Gd,Ga-codoped m-ZrO₂ (P21/c), 6.25% Gd and 6.25% Ga per cation site, compensating V_O on 3.12% of O sites, fully relaxed, single Zr₂₈Gd₂Ga₂O₆₂ SQS; r²SCAN+rVV10; effective coordination number of gadolinium 6.8; average bond length lav of Gd 2.311 Å; effective coordination number of zirconium 6.5; average bond length lav of Zr 2.134 Å; effective coordination number of gallium 4.6; average bond length lav of Ga 1.957 Å